[r²SCAN+rVV10] Ti₃PtN [Cmcm, no. 63]: ω_p,mid/ω_p,max (principal values) = 0.86, fraction of incident solar radiation absorbed by a flat surface = 42 %, luminous transmittance in daylight (10 nm film) = 23 %, −ε′/ε″ (1550 nm) = 0.07, R(1550 nm) = 69 %, polarised reflectance contrast ΔR at 1550 nm = 20 points